Within GAM, Ag1 Al8 Au6 Cu1 La4 (No. 121) is found to have a calculated energy gap of 0.00 eV.
Within r²SCAN+D3(BJ), In2 S1 Te4 (No. 12) is found to have a calculated energy gap of 0.81 eV.
CuBiSF2 (Cmcm) was studied in DFT-r2SCAN, where its calculated energy gap equals 1.91 eV.
Ge1 Sb1 Te1 (No. 52) was studied in HSE06+D3(BJ), where its calculated energy gap equals 1.18 eV.
the Ag2 Cu1 In4 (001) surface (No. 12) (10.5 Å thin film) was studied in DFT (LDA), where its calculated energy gap equals 0.00 eV.
the germanium (101) surface (No. 136) (slab thickness 9.7 Å, H-passivated) was studied in r²SCAN+D3(BJ), where its calculated energy gap equals 1.76 eV.
The (100) surface of SrMgPtGa2 (Imm2) (8.7 Å film) was studied in DFT-HSE06, where its calculated energy gap equals 0.00 eV.
Within r²SCAN+D3(BJ)+SOC, the (11-20) surface of BaCa2Br6 (P-31m) (7.4 Å film) is found to have a calculated energy gap of 5.05 eV.
Within HISS, the Cs1 H1 Na1 P1 (112̄0) surface (No. 156) (15.2 Å thin film) is found to have a calculated energy gap of 1.76 eV.
The (010) surface of HfNbTi2C4 (Cm) (6.3 Å film) was studied in DFT-r2SCAN, where its calculated energy gap equals 0.00 eV.
O8 Si1 Sr1 V2 (No. 147) was studied in r²SCAN0, where its calculated energy gap equals 5.51 eV.
the Ca2 Mn1 N3 (001) surface (No. 2) (11.5 Å thin film) was studied in DFT-HSE06 (remark: doubtful), where its calculated energy gap equals 0.87 eV.
Within DFT-HSE06, Ag2 Sn1 (No. 139) is found to have a calculated energy gap of 0.00 eV.
the Ir2 Sb1 Sn1 Sr1 (100) surface (No. 129) (8.8 Å thin film) was studied in DFT-HSE06, where its calculated energy gap equals 0.00 eV.
Within DFT-HSE06, Ba1 Pb4 Se5 (No. 71) is found to have a calculated energy gap of 1.51 eV.
Within DFT-r2SCAN, Nb1 Ni2 (No. 194) is found to have a calculated energy gap of 0.00 eV.
the In3 La3 Pt2 (101̄0) surface (No. 189) (20.2 Å thin film) was studied in DFT-HSE06, where its calculated energy gap equals 0.00 eV.
A (110) film of AgIn5 (about 9 Å thick) was studied in DFT-HSE06, where its calculated energy gap equals 0.00 eV.
Within DFT-HSE06, Br2 Cl2 Cs1 F2 K1 Si1 (No. 22) is found to have a calculated energy gap of 5.19 eV.
the Al4 Pt2 Rh1 (101̄1) surface (No. 166) (10.8 Å thin film) was studied in DFT-PBEsol, where its calculated energy gap equals 0.00 eV.
HfMnAu4 (P4/mmm) was studied in DFT-HSE06, where its calculated energy gap equals 0.00 eV.
Within TASK, the Au1 Cs1 Se3 (001) surface (No. 15) (14.1 Å thin film) is found to have a calculated energy gap of 2.20 eV.
Within RS-DDH, C1 F1 La1 N2 (No. 11) is found to have a calculated energy gap of 4.83 eV.
Within DFT-HSE06, the (11-20) surface of CaCu2Si (R-3m) (4.1 Å film) (remark: doubtful) is found to have a calculated energy gap of 0.37 eV.
Within TM, the Mn1 Ta1 Ti2 (110) surface (No. 123) (4.2 Å thin film) is found to have a calculated energy gap of 0.00 eV.
Within DFT-HSE06, a (110) film of Sc2RuIr (about 9 Å thick, with Co for the outermost Ir) is found to have a calculated energy gap of 0.00 eV.
Within rVV10, Pt1 S1 Se1 (No. 156) (remark: doubtful: the gap is so narrow that the bands may be crossed or inverted) is found to have a calculated energy gap of 0.03 eV.
Within PBEsol0, H1 In1 K1 Sb1 (No. 160) is found to have a calculated energy gap of 2.02 eV.
the B4 Fe2 Mo1 (001) surface (No. 71) (6.3 Å thin film) was studied in DFT-PBEsol, where its calculated energy gap equals 0.00 eV.
Within MS-PBEl, the Al3 As3 Ga1 Sb1 (112̄0) surface (No. 156) (6.1 Å thin film) is found to have a calculated energy gap of 0.89 eV.
Within DFT-HSE06, the Ga2 Nb2 Ti1 (100) surface (No. 127) (13.6 Å thin film) is found to have a calculated energy gap of 0.00 eV.
Cu3 S2 Se2 V1 (No. 35) was studied in TASK, where its calculated energy gap equals 1.18 eV.